Computed values

[LAK on r2SCAN geometries] amorphous InGaZnO4 (a-InGaZnO4), Zn atom (bonded to 4 O and 1 H; to 5 O without the defect; 2.18 Å from the defect) at an O vacancy holding two H (charge 0; as two H on metals; the missing O was bonded to 1 In, 1 Ga and 1 Zn; nearest metals Ga at 1.9 Å, Zn at 2.3 Å, In at 2.5 Å, Ga at 2.8 Å and Ga at 3.1 Å) (remark: such values missed their lab check; a learned potential made the glass; includes a lasting rearrangement of the glass): nuclear quadrupole coupling constant C_Q of ⁶⁷Zn = -30.1 MHz